[RPBE] interstitial H at the (101) twin boundary in MnP-type NiSi, 0.99 solute atoms per nm² (remark: not checked against measurements; a lower structure may exist): E_seg (best site, relative to the matching site in bulk NiSi, negative if bound) = -0.68 eV